α-Al2O3 (space group R-3c), C on Al's site next to Mg on Al's site, charge -1, spin 1/2, about C1 symmetry, nucleus: Al with 6 O at 1.76 to 2.08 Å, 2.9 Å from the atom with the most spin / HSE06 (remark: the isotropic part lacks core polarization) / ²⁷Al principal hyperfine constant A_ii (smallest in magnitude): 12.7 MHz / principal ²⁷Al hyperfine coupling of second-largest magnitude: 13.1 MHz / aluminum-27 A-tensor principal value with the largest magnitude: 17.6 MHz
aluminum nitride AlN, O-Ge pair (O_N–Ge_Al), charge -1, spin 1/2, about C1 symmetry, nucleus: Al with 4 N at 1.85 to 1.90 Å, 3.14 Å from the atom with the most spin / HSE06 (remark: this charge is never the stable one; the isotropic part lacks core polarization) / ²⁷Al principal hyperfine constant A_ii (smallest in magnitude): 17.7 MHz / principal ²⁷Al hyperfine coupling of second-largest magnitude: 18.0 MHz / aluminum-27 A-tensor principal value with the largest magnitude: 20.4 MHz